First-principles data

Calculations on the (001) surface of PtN2 (Pa-3) (12.0 Å film) with DFT (r2SCAN) yield a mean nearest-neighbour distance of 1.590 Å, a film thickness t from the outermost nuclear positions of 10.55 Å and a shortest interatomic distance d_min of 1.317 Å.